First-principles data

LAK on r2SCAN geometries run on rutile GeO₂ (P42/mnm) doped with Nb on 6.25% of the Ge sites (2.2×10²¹ cm⁻³), periodic array of neutral dopants, at the undoped r2SCAN lattice, no spin-orbit coupling (remark: not checked against measurements) finished: calculated mean energy of the majority-spin Nb d level in the gap relative to the VBM = 2.43 eV, calculated bottom of the majority-spin Nb d level in the gap, above the valence band edge = 2.34 eV, calculated E_top(Nb d, majority spin, in gap) − E_VBM = 2.50 eV, occupation of the in-gap Nb d level in the majority-spin channel = 100 %, share on Nb of the majority-spin Nb d level in the gap = 80 %